* orthorhombic NbW3S6Se2 (Imm2), vanadium on the tungsten site (next to 6 S), 1 out of 6: GFN1-xTB (tight binding) (remark: doubtful: it relaxed to a cell whose proportions differ from the given one's by over 8%) average DOS within approximately ±0.4 eV of the Fermi level 0.535 states/eV per atom
* orthorhombic BaCaSnP2 (Cmc21): DFT (PBEsol) ΔE_f -0.87 eV atom⁻¹
* orthorhombic Hf3ZrMn2GaSb2 (Amm2): PBEsol+DMFT (remark: not the ground state) maximum PM-phase persistent d-shell moment 3.487 μ_B, max. d-shell μ_inst 3.644 μ_B
* Ca3Ni2Ga3 (P21/m), Sc substituting for Ca (9-fold site), 1 in 12: r²SCAN+SOC (remark: doubtful: it includes the strain energy of another functional's geometry) substitution energy E_sub -0.28 eV
* trigonal PtNi3Al6(11-20) (P3m1), t_film = 8.1 Å: r2SCAN meta-GGA γ_surf 1.77 J m-2
* cubic MgTaRuIr (F-43m), lithium on the magnesium site (Li_Mg), 1 out of 8: r²SCAN+D3(BJ)+SOC (remark: doubtful) substitution energy E_sub 0.43 eV
* cubic FrSnBr3 (Pm-3m), neutral native francium interstitial (Fr_i), supercell of 35 atoms: HSE06 hybrid DFT computed widest band gap in the vicinity of the Fermi level 1.378 eV, computed HOMO-LUMO gap 0.000 eV
* RhCo (I41/amd), (100) surface, 5.4 Å film: DFT (PBEsol) work function 4.97 eV
* cubic TiCu2Al (Fm-3m), antimony on the copper site (Sb_Cu), 1 out of 16: r2SCAN meta-GGA (remark: doubtful) substitution energy E_sub 2.25 eV
* tetragonal Pd4Te(0 0 1) (P-421c), t_film = 5.7 Å: rVV10 work function 4.93 eV
* InGa3P2As2 (Cm), (010) surface, 8.0 Å film: r2SCAN meta-GGA valence band maximum below the vacuum level 5.38 eV
* Ta3W4 (I4/mmm), (101) surface, 9.5 Å film: HSE06 hybrid DFT (remark: doubtful: it includes the strain energy of another functional's geometry) γ_surf 3.87 J m-2